Sn₂PbGeSe₈ in P2/m
functional: LDA
remark: doubtful: it includes the strain energy of another functional's geometry
mixing energy relative to Sn₃GeSe₈ and Pb₃GeSe₈ in the P2/m structure: 27.31 meV/atom